{"formula": "barium iridium rhodium oxide (BaIrRhO6)", "sg": "P312, #149", "xc": "r²SCAN", "remark": "doubtful", "shortest distance from Ir to its first shell of neighbours [Å]": 1.928, "longest distance from Ir to its first shell of neighbours [Å]": 1.928}